{"compound": "GeSi3", "space_group": "P2/m, #10", "method": "HSE06@PBE", "calculated direct band gap [eV]": 1.220}